Calculated properties

1. Rb₂NaCo(CN)₆ in P2₁/c, no. 14: r²SCAN Rb 4p electron count per atom (filled states) 6.0, centroid of the occupied Rb 4p PDOS (E_VBM = 0) -8.51 eV, Co 3d electron count per atom (filled states) 7.6, centroid of the occupied Co 3d PDOS (E_VBM = 0) -1.53 eV, C 2p electron count per atom (filled states) 2.5, centroid of the occupied C 2p PDOS (E_VBM = 0) -2.73 eV